First-principles data

crystal, symmetry, system, theory, remark, result, measured
ordered In0.4Al0.6As, I-4m2, -, GGA-PBEsol, -, calculated minimum direct energy gap 0.834 eV, -
ordered GaSe0.75S0.25, P3m1, +2% [1-100] uniaxial strain, PET-OMat-S+D3(BJ) (machine-learned potential), -, volume 24 Å3/atom, -
rock-salt HfC, Fm-3m, -, rVV10, -, ν (Hill average) 0.197; polycrystalline longitudinal sound velocity 6.175 km s⁻¹; shear sound speed (polycrystalline) 3.792 km s⁻¹; elastic Debye temperature θD 532.6 K, "Poisson's ratio = 0.17 (298 K, approximate value), Debye temperature = 552 K (NaCl type, from elastic constants)"
Al2SeS, R3m, -, r2SCAN+D3(BJ), -, enthalpy of formation -0.9 eV per atom, -
K4AgAuP2, C2/m, C2/m order with 33% unlike pairs, optB88-vdW, doubtful: it includes the strain energy of another functional's geometry, enthalpy of formation -0.5 eV per atom, -
Ti3Pt2NiGe3, I-4m2, "+3.6% biaxial strain in (001), no Poisson relaxation", r²SCAN, -, calculated VBM–CBM gap 0.7 eV, -
B1 CdTe, -, "biaxial ε∥ = +1%, (001) plane", r²SCAN, -, calculated VBM–CBM gap 0.0 eV, unstrained CdTe (phase not stated): band gap = 1.5 eV (unstressed)
In3AlN2Sb2, Cmm2, at 1 GPa, r²SCAN, -, distance from N to its farthest first-shell neighbor 1.851 Å; volume strain εV -1.321 %, -
RuNiSi2, P21, -2% uniaxial strain along [010], MACE-MPA-0 (machine-learned potential), -, elastic strain energy 3.388 meV atom⁻¹; tension-positive uniaxial stress -4.529 GPa, -
VReS4, -, "free-standing 2D crystal, uniaxial strain of +4.5% parallel to the shortest primitive vector, no Poisson relaxation", optB88-vdW, -, ionization potential 5.6 eV, -
ScInBN3, P3m1, -, LDA, -, enthalpy of formation -0.5 eV per atom, -
SnGeTe2, Pmn21, at 1 GPa, rev-vdW-DF2, -, total DOS at the Fermi energy 0.055 states/eV per atom, -
Ti2VPtSi4, Pm, at a pressure of 4 GPa, r2SCAN+rVV10, -, DOS within ~0.2 eV of EF 0.456 states/eV per atom, -
ordered CdS0.5Te0.5, P3m1, "biaxial ε∥ = +1%, (0001) plane", B3LYP, -, calculated minimum direct energy gap 1.141 eV, -
SrNbO3, Imma, keeping the SrZrO3 lattice, GGA-PBE, -, DOS within ~0.2 eV of EF 0.283 states/eV per atom, -
ordered GeS0.25Se0.75, Cm, -, rev-vdW-DF2, -, energy relative to the ordered Pm structure -0.651 meV atom⁻¹, -
Ta2NbSi6, C222, "biaxial ε∥ = -1.5%, (001) plane", WC, -, total DOS at the Fermi energy 0.378 states/eV per atom, -
antifluorite Li2O, -, "biaxial ε∥ = +1.2%, (110) plane", HSE06+D3(BJ), -, calculated minimum direct energy gap 6.933 eV, -
TiS, P-6m2, "+2% uniaxial deformation along [0001], cell otherwise fixed", GGA-PBEsol, -, Fermi velocity averaged over the Fermi surface 2.337 10⁵ m/s; elastic strain energy 5.710 meV atom⁻¹; tension-positive uniaxial stress 6.634 GPa, -
V2Se5, I4/mmm, at a pressure of 3 GPa, GGA-PBEsol, -, DOS within ~0.2 eV of EF 0.698 states/eV per atom, -
PbSiC2, P-3m1, -, LDA, doubtful: it includes the strain energy of another functional's geometry, enthalpy of formation 1.1 eV per atom, -
HfWO4, Cmmm, -1% [001] uniaxial strain, r²SCAN, -, a 6.783 Å; b-axis lattice constant 6.963 Å; c lattice constant 3.021 Å; volumetric mass density 9.924 g/cm³; average nearest-neighbor distance 2.030 Å; shortest W nearest-neighbour distance 2.004 Å, -
ScRu, Pm-3m, on the lattice of ScPt, GGA-PBE, -, c44 30.52 GPa; ν (Hill average) 0.321; polycrystalline longitudinal sound velocity 4.757 km s⁻¹; shear sound speed (polycrystalline) 2.444 km s⁻¹; elastic Debye temperature θD 310.8 K, -
Ga4Te2SeS, -, "free-standing 2D crystal, biaxial strain ε∥ = -1.2%", PET-OMat-S (machine-learned potential), -, elastic strain energy 2.441 meV atom⁻¹; average in-plane stress (tensile positive) -0.994 N/m, -